DFT results

With PBEsol, we obtain for Nb-site Sb (Sb$_{Nb}$) in cubic perovskite NbBaO$_3$ (1-in-8 replacement) (remark: doubtful) a substitution energy of 5.73 eV.

With r²SCAN, we obtain for a neutral Rh monovacancy (V$_{Rh}$) (site 1 of 3) in tetragonal Pt$_2$Rh$_5$ (space group I4/mmm, #139) (35-atom host supercell, Rh-rich regime) a formation energy of 1.95 eV.

Calculations on monoclinic Ga$_2$Ge$_2$O$_7$ (space group C2/m, #12) with PBEsol yield a lowest optical phonon at the zone centre (negative if imaginary) of -26.94 cm⁻¹.

Calculations on a neutral Ni monovacancy (V$_{Ni}$) in tetragonal NiRhCa$_2$Ge$_2$ (space group P$\bar{4}$m2, #115) (24-atom supercell, elemental reference states) with HSE06 (remark: doubtful: it includes the strain energy of another functional's geometry) yield a formation energy of 0.73 eV.

With LDA, we obtain for a neutral In vacancy (site 1 of 5) in In5AlN5As (space group P1) (24-atom cell) (remark: doubtful: a missing or small moment may come from starting with too little spin, or none) a density of states within about 0.4 eV of the Fermi level of 0.238 states/eV per atom.

Calculations on the (100) surface of K4H3F (space group I4/mmm) (8.2 Å film) with HSE06 yield an ionization potential of 4.43 eV.

Calculations on the (0001) surface of rhombohedral Zr$_3$NO (space group R$\bar{3}$, #148) (d$_{slab}$ = 5.2 Å) with r²SCAN yield a density of states within about 0.2 eV of the Fermi level of 0.740 states/eV per atom.

With r²SCAN, we obtain for rhombohedral Al$_2$PtBa (space group R3m, #160) a lattice constant a of 4.383 Å, a lattice constant c of 18.39 Å, a density of 6.289 g/cm³, a mean distance to the nearest neighbour of 2.757 Å and a shortest distance between two atoms of 2.540 Å.

Calculations on the (100) surface of orthorhombic Zn$_5$Se$_2$Te$_3$ (space group Imm2, #44) (d$_{slab}$ = 8.3 Å) with PBEsol yield a surface energy of 0.34 J/m².

With mTASK, we obtain for the (101) surface of tetragonal Al$_3$CoRu$_2$ (space group P4/mmm, #123) (d$_{slab}$ = 8.4 Å) (remark: doubtful: the cells may be in different spin or electronic states, so their differences needn't come from the stated change) a work function of 3.43 eV.

Calculations on Cl substituting for S (next to 2 Hf and 1 Zr) in a sheet of HfZrTiS6 (5.56% Cl) with LDA (remark: doubtful) yield a work function of 5.54 eV.

With HSE06, we obtain for the (11$\bar{2}$0) surface of hexagonal VNb$_2$TaN$_4$ (space group P$\bar{6}$m2, #187) (d$_{slab}$ = 5.8 Å) (remark: doubtful: this k-mesh is coarse for a metal) a work function of 4.01 eV.